DFT results

| crystal | symmetry | system | method | remark | result |
|---|---|---|---|---|---|
| HfZrTi₂Mo₂N₆ | Pm, monoclinic | under biaxial strain of -1% in the (001) plane | r2SCAN | - | near-Fermi-level density of states (DOS, window half-width ≈ 0.4 eV) 0.302 states/eV per atom; E_strain 3.223 meV/atom; average of the two in-plane principal stresses (tension taken as positive) -4.684 GPa |
| WSiC₂ | Cm, monoclinic | - | r2SCAN | doubtful: the average over energy may be far from the value at the Fermi level itself, and can even change the other way | near-Fermi-level density of states (DOS, window half-width ≈ 0.4 eV) 0.321 states/eV per atom |
| CoFe₂O₄ | Fd-3m, cubic | under 5 GPa | PBEsol | - | near-Fermi-level density of states (DOS, window half-width ≈ 0.4 eV) 0.794 states/eV per atom; spin polarisation near the Fermi level -91.35 %; maximum local spin moment 2.123 μB |
| In₅Ga₂Sb₇ | R3m, rhombohedral | - | PBEsol | doubtful | near-Fermi-level density of states (DOS, window half-width ≈ 0.4 eV) 0.053 states/eV per atom |
| PdCo₂B | Pnma, orthorhombic | in the unit cell of FeCo₂B | PBEsol | - | near-Fermi-level density of states (DOS, window half-width ≈ 0.4 eV) 0.955 states/eV per atom; spin polarisation near the Fermi level -49.30 %; maximum local spin moment 1.019 μB |
| C14 ScFe₂ | - | under biaxial strain of +2% in the (0001) plane | LDA | - | near-Fermi-level density of states (DOS, window half-width ≈ 0.4 eV) 1.121 states/eV per atom; spin polarisation near the Fermi level -2.56 %; maximum local spin moment 1.331 μB |
| FeCoSn₂ | P2/m, monoclinic | - | PBEsol | - | near-Fermi-level density of states (DOS, window half-width ≈ 0.4 eV) 0.916 states/eV per atom; spin polarisation near the Fermi level -41.32 %; maximum local spin moment 1.605 μB |
| ZrMo2SnS8 | P2 | - | GFN1-xTB (tight binding) | doubtful: it relaxed to a cell whose proportions differ from the given one's by over 8% | near-Fermi-level density of states (DOS, window half-width ≈ 0.4 eV) 0.567 states/eV per atom |
| Ag₄GaAl₇ | R3m, rhombohedral | in the unit cell of Cu₄GaAl₇ | PBEsol | - | near-Fermi-level density of states (DOS, window half-width ≈ 0.4 eV) 0.261 states/eV per atom |
| Ta₆NbC₇ | Immm, orthorhombic | ε_biax = +1% in the (001) plane, all other strains zero | r2SCAN | - | near-Fermi-level density of states (DOS, window half-width ≈ 0.4 eV) 0.315 states/eV per atom; E_strain 5.571 meV/atom; average of the two in-plane principal stresses (tension taken as positive) 7.817 GPa |
| FeZnAsCl | Cm, monoclinic | in the unit cell of MnZnAsCl | PBE+D3(BJ) | doubtful | near-Fermi-level density of states (DOS, window half-width ≈ 0.4 eV) 0.730 states/eV per atom |
| VAsCl | Amm2, orthorhombic | ε_biax = -4.5% in the (100) plane, all other strains zero | vdW-DF | doubtful: the cell may not be fully relaxed | near-Fermi-level density of states (DOS, window half-width ≈ 0.4 eV) 0.615 states/eV per atom; maximum local spin moment 1.098 μB |
| ScHfMo2Ga2 | Amm2 | - | PBE | doubtful: the average over energy may be far from the value at the Fermi level itself, and can even change the other way | near-Fermi-level density of states (DOS, window half-width ≈ 0.4 eV) 0.709 states/eV per atom |
| HfCo₆Ge₃Si₃ | P-6m2, hexagonal | under 6 GPa | PBEsol | - | near-Fermi-level density of states (DOS, window half-width ≈ 0.4 eV) 0.627 states/eV per atom |
| W₂CrS₆O₃ | Cmmm, orthorhombic | in the unit cell of W₂MoS₆O₃ | PBE | doubtful | near-Fermi-level density of states (DOS, window half-width ≈ 0.4 eV) 0.715 states/eV per atom |
| Ge₆Si₅C | P3m1, trigonal | under 5 GPa | GFN1-xTB (tight binding) | - | near-Fermi-level density of states (DOS, window half-width ≈ 0.4 eV) 0.093 states/eV per atom |